formula & case & functional & remark & result \\
\hline
amorphous ternary oxide containing gallium and zinc in a mole ratio of 2 to 1 & O vacancy (charge +1; the missing O was bonded to 2 Ga and 1 Zn; nearest metals Ga at 1.7 Å, Zn at 2.3 Å, Ga at 3.1 Å, Ga at 3.3 Å and Ga at 3.4 Å) & HSE06 on r2SCAN geometries & not checked against measurements; a learned potential made the glass; it may ionize in a larger cell; this form is never the stable one in HSE06 & standard deviation of the whole ESR pattern from In, Ga and H hyperfine splittings 123.2 mT; standard deviation of the whole ESR pattern from In, Ga and H hyperfine splittings (without the nucleus that adds most) 3.7 mT; participation ratio of the spin (as a share of a cell of about 170 atoms) 0.023 \\
a-In–Ga–Zn–O with cation ratio In:Ga:Zn = 1:1:2 & O vacancy holding one H (charge 0; as H on metal; the missing O was bonded to 1 In and 2 Zn; nearest metals Zn at 1.7 Å, Zn at 2.0 Å, In at 2.3 Å, Zn at 3.0 Å and Zn at 3.1 Å) & LAK on r2SCAN geometries & not checked against measurements; a learned potential made the glass; this form is never the stable one in HSE06 & standard deviation of the whole ESR pattern from In, Ga and H hyperfine splittings 161.0 mT; standard deviation of the whole ESR pattern from In, Ga and H hyperfine splittings (without the nucleus that adds most) 51.7 mT; participation ratio of the spin (as a share of a cell of about 160 atoms) 0.048 \\
amorphous In-Ga-Zn oxide (In:Ga:Zn = 5:1:6) & O vacancy (charge +1) & r²SCAN & not checked against measurements; a learned potential made the glass; such forms are almost never the stable ones; most sites may ionize in a larger cell; some sites aren't minima in HSE06; some sites have a separate and much higher structure than the next lower charge's & standard deviation of the whole ESR pattern from In, Ga and H hyperfine splittings (mean over 20 sites) 182.2 mT; standard deviation of the whole ESR pattern from In, Ga and H hyperfine splittings (lowest of 20 sites) 17.7 mT; standard deviation of the whole ESR pattern from In, Ga and H hyperfine splittings (highest of 20 sites) 467.3 mT; scatter (1σ) of the standard deviation of the whole ESR pattern from In, Ga and H hyperfine splittings (over 20 sites) 132.9 mT \\
amorphous ternary oxide containing indium and zinc in a mole ratio of 1 to 2 & O vacancy with one H 2.4 Å away (charge 0; as H on metal; the missing O was bonded to 2 In and 1 Zn; the metals nearest to the vacant site are In at 1.8 Å, Zn at 1.8 Å, In at 2.4 Å, In at 3.1 Å and Zn at 3.7 Å) & LAK on r2SCAN geometries & not checked against measurements; a learned potential made the glass; this form is never the stable one in HSE06 & standard deviation of the whole ESR pattern from In, Ga and H hyperfine splittings 279.1 mT; standard deviation of the whole ESR pattern from In, Ga and H hyperfine splittings (without the nucleus that adds most) 3.6 mT; participation ratio of the spin (as a share of a cell of about 160 atoms) 0.057 \\